Calculated properties

rutile TiO2 with 2 Al for Ti and 1 O vacancy in 16 formula units, lowest arrangement found, (100) film at 0% biaxial strain, space group Fmm2, the ideal rutile cell's axes
functional: r2SCAN+rVV10
remark: not checked against measurements; functionals give different space groups
lattice constant a: 4.569 Å
lattice constant b: 4.568 Å
lattice constant c: 2.941 Å
volume per formula unit: 30.68 Å³
largest deviation of a cell angle from 90°: 1.1 degrees

amorphous Ga2O3, Ga atom (neighbours O at 1.81, 1.84, 1.85 and 1.91 Å; nearest metal Ga at 3.05 Å; 2.23 Å from the defect) at an O vacancy (charge +1; the missing O was bonded to 3 Ga; nearest metals Ga at 1.9 Å, Ga at 2.2 Å, Ga at 2.6 Å, Ga at 2.7 Å and Ga at 2.9 Å)
functional: LAK on r2SCAN geometries
remark: not checked against measurements; a learned potential made the glass; the isotropic part lacks core polarization; this form is never the stable one in HSE06
isotropic ⁶⁹Ga hyperfine coupling: 39.4 MHz
principal ⁶⁹Ga hyperfine value (smallest in size): 37.3 MHz
principal ⁶⁹Ga hyperfine value (middle in size): 37.6 MHz
principal ⁶⁹Ga hyperfine value (largest in size): 43.3 MHz

amorphous Si3N4 with 4.3 NH2 and 4.3 NH per nm², methoxo(methyl)bis(methylcyclopentadienyl)hafnium adsorbed on a full inhibitor layer of acetic acid (bound by AcOH + NH2* → C2H3O2* + NH3; 4.3 per nm²), 1.16 nm² cell
functional: rev-vdW-DF2//r2SCAN+rVV10
remark: not checked against measurements; one patch of a glass that a learned potential made; the slab has a lower form
molecular adsorption energy (negative if bound): -0.74 eV

CH3CHCHC adsorbed on Al-terminated θ-CuAl2(001)
functional: RPBE//rev-vdW-DF2
remark: the same calculation in rev-vdW-DF2 missed its lab check
formation energy (against CH4(g) and H2(g)): 4.66 eV